Calculated properties

DFT (r2SCAN) predicts that a (1 1 1)-oriented surface of tetragonal Ga3Mn in P4_2/mnm, #136 (a half-occupied layer of Ga termination above Ga) has an on-site magnetic moment μ of the outermost Mn atoms of 3.21 μ_B.